Calculated properties

| Crystal | Case | Functional | Remark | Result |
|---|---|---|---|---|
| a free-standing (011) film of 8 cation layers cut from polar orthorhombic (Pca21) ZrO2 | polar axis c, 1×2 cell, with 1 × (O²⁻ added on the positive face and O²⁻ taken off on the negative face) per 76 Å² cell | one-shot HSE06 on r²SCAN+rVV10 orbitals and geometries | not checked against measurements; rough, as the bare film leaves this phase | (E − E_bare)/N for N charge pairs placed on the film's surfaces 2.735 eV |
| t-HfO2 (100) slab in vacuum (P42/nmc, 8 cation layers) | indexed on a 3.6 × 3.6 × 5.2 Å cell, with 2 × (O replaced by 2 F) on each face per 37 Å² cell | PBEsol on r²SCAN+rVV10 geometries | not checked against measurements; it may have no barrier to the lower form; rough, as the bare film leaves this phase; only metastable | reaction energy relative to the bare film per O replaced by 2 F, consuming HF and releasing H2O (negative if favorable) -1.831 eV |
| vacuum-separated Hf0.5Zr0.5O2 (001) slab containing 12 cation planes and constructed from the non-centrosymmetric orthorhombic structure (space group Pca2_1) | polar axis c, Hf and Zr in alternate planes, with 1 × (OH⁻ added on the positive face and H⁺ added on the negative face) per 26 Å² cell | LDA on r²SCAN+rVV10 geometries | not checked against measurements; rough, as the bare film leaves this phase | E_ads per charge pair put on the faces of the bare film by taking up H2O (negative if favourable) -2.535 eV |